intermetallic TiRh3 in Pm-3m, #221 / r²SCAN + Boltzmann transport with electron-phonon scattering (remark: this method missed its lab check on Hall coefficients for a constant mean free path) / ordinary weak-field Hall coefficient at 295 K (negative if electron-like) 2.57 ×10⁻¹⁰ m³/C / phonon-limited Hall mobility at 295 K 22 cm²/(V s)
pyrite-type NiAs2 in Pa-3, #205, r2SCAN-relaxed structure / LAK + Boltzmann transport with a constant relaxation time (remark: the same calculation in r2SCAN missed its lab check on Hall coefficients for a constant mean free path) / ordinary weak-field Hall coefficient at 295 K (negative if electron-like) 38.7 ×10⁻¹⁰ m³/C
KAu4In6 in P-6m2, r2SCAN structure / r²SCAN with spin–orbit coupling + Boltzmann transport with a constant mean free path (remark: the same calculation in r2SCAN missed its lab check) / ordinary weak-field Hall coefficient at 295 K (negative if electron-like) (field along a) 1.26 ×10⁻¹⁰ m³/C / ordinary weak-field Hall coefficient at 295 K (negative if electron-like) (field along c) 8.29 ×10⁻¹⁰ m³/C / ordinary weak-field Hall coefficient at 295 K (negative if electron-like) (averaged over directions) 3.60 ×10⁻¹⁰ m³/C
MoSi2-type Au2Al, r2SCAN-relaxed structure / HSE06 + Boltzmann transport with a constant relaxation time (remark: the same calculation in r2SCAN missed its lab check on Hall coefficients for a constant mean free path; the lattice has imaginary phonons at 295 K in one or more functionals) / ordinary weak-field Hall coefficient at 295 K (negative if electron-like) (field along a) 0.488 ×10⁻¹⁰ m³/C / ordinary weak-field Hall coefficient at 295 K (negative if electron-like) (field along c) 0.416 ×10⁻¹⁰ m³/C / ordinary weak-field Hall coefficient at 295 K (negative if electron-like) (averaged over directions) 0.464 ×10⁻¹⁰ m³/C
B1 AgF, r2SCAN-relaxed structure / r²SCAN + Boltzmann transport with a constant relaxation time (remark: this method missed its lab check on Hall coefficients for a constant mean free path; its Fermi surface is small, so slight doping could change this greatly; it has a gap, or nearly one, in some functional, so may be no metal; the lattice has imaginary phonons at 295 K in one or more functionals) / ordinary weak-field Hall coefficient at 295 K (negative if electron-like) -728 ×10⁻¹⁰ m³/C
SrAl2H2 in P-3m1, r2SCAN structure / r²SCAN + Boltzmann transport with a constant mean free path (remark: this method missed its lab check; the mean Hall coefficient's sign depends on the scattering that is assumed) / ordinary weak-field Hall coefficient at 295 K (negative if electron-like) (field along a) -93.6 ×10⁻¹⁰ m³/C / ordinary weak-field Hall coefficient at 295 K (negative if electron-like) (field along c) 35.3 ×10⁻¹⁰ m³/C / ordinary weak-field Hall coefficient at 295 K (negative if electron-like) (averaged over directions) -50.6 ×10⁻¹⁰ m³/C
YCu2Sn2 in P4/nmm, r2SCAN structure / PBEsol + Boltzmann transport with a constant mean free path (remark: the same calculation in r2SCAN missed its lab check) / ordinary weak-field Hall coefficient at 295 K (negative if electron-like) (field along a) 2.13 ×10⁻¹⁰ m³/C / ordinary weak-field Hall coefficient at 295 K (negative if electron-like) (field along c) 3.32 ×10⁻¹⁰ m³/C / ordinary weak-field Hall coefficient at 295 K (negative if electron-like) (averaged over directions) 2.52 ×10⁻¹⁰ m³/C
L12 ScPd3 in Pm-3m, r2SCAN structure / r²SCAN + Boltzmann transport with a constant relaxation time (remark: this method missed its lab check on Hall coefficients for a constant mean free path) / ordinary weak-field Hall coefficient at 295 K (negative if electron-like) 1.29 ×10⁻¹⁰ m³/C